r2SCAN+rVV10//rev-vdW-DF2 predicts that the reaction Al(N(CH3)2)(CH3)2* → Al(N(CH3)2)(CH3)* + CH3* on Mo(110) (remark: this method puts whole depositions too far uphill) has a ΔE_rxn (species adsorbed separately) of -0.51 eV.

rev-vdW-DF2 predicts that cyclo[CCCH(O)CHCHCH]* → CHCHCHCCCHO* on Ru(10-11) (remark: not checked against measurements) has a ΔE_rxn (species adsorbed separately) of -0.74 eV.